Simulation summary

1. Tl9SbAs2S9 (P3m1, #156): DFT (LDA) (remark: doubtful: it includes the strain energy of another functional's geometry) Tl3AsS3–Tl3SbS3 mixing energy (R3m endmembers as reference) 2.626 meV/atom